DFT results

- MoP2 (Cmc21), Al substituting for Mo, 1 in 12: DFT (r2SCAN) density of states within about 0.4 eV of the Fermi energy 0.207 states/eV per atom